| formula | space group | system | functional | remark | result |
|---|---|---|---|---|---|
| intermetallic DyZnGa | P6₃/mmc | - | DFT-r2SCAN | - | bulk modulus 82 GPa |
| intermetallic Pr₇ScNi₈Bi₈ | F4̄3m | - | DFT-HSE06 | - | energy of formation -0.8 eV/atom |
| monoclinic copper niobate | P2₁/c | - | DFT-HSE06 | - | net moment 0.0 μB/atom |
| monoclinic Nb₆C₅ | - | - | r²SCAN+rVV10 | - | density 7.67 g/cm³; energy above competing phases -63 meV/atom; cohesive energy 7.92 eV/atom; states at Fermi level 0.35 per eV per atom |
| Ag2HgSiTeSe3 | Cm | - | r²SCAN+rVV10 | - | density 6.36 g/cm³; energy above competing phases 51 meV/atom; cohesive energy 3.05 eV/atom |
| Cd₃Se₂S | Cc | iron interstitial (Feᵢ) | r²SCAN+rVV10 | sensitive to the k-mesh, may include the filling of a band | binding energy of one added Fe atom -2.59 eV |
| tantalum manganese boride (TaMn₂B₄) | Immm | - | DFT-r2SCAN | - | volume 9 Å³/atom |
| intermetallic Li₅Cu₇ | C2/m | (201̄) surface plane | the study of adsorption in HSE06 (starting from r²SCAN's structures) | on one of two sides that nearly tie | adsorption energy of H by HSE06 -0.42 eV; adsorption energy of H less that of S by HSE06 2.11 eV |
| selenium oxydifluoride (SeOF₂) | P2₁ | - | r²SCAN+rVV10 | - | density 4.08 g/cm³; energy above competing phases 78 meV/atom; cohesive energy 3.22 eV/atom |
| SiTeS | P2₁/c | - | DD-r²SCANH with spin-orbit coupling | - | computed band gap 3.1 eV |
| intermetallic Ba₃Bi₅ | Fdd2 | - | DFT-r2SCAN | - | elongation of the equilibrium shape 1.06; flatness of the equilibrium shape 1.15; share of the equilibrium shape on its main form of face 31 %; mean surface energy of the equilibrium shape 0.39 J/m²; formation energy of a 5 nm particle -0.764 eV per atom; sphericity of the equilibrium shape 0.95 |
| cesium molybdenum telluride (Cs₃Mo₁₅Te₁₇) | P6₃/m | - | DFT-r2SCAN | - | shear modulus 14 GPa; Young's modulus 35 GPa |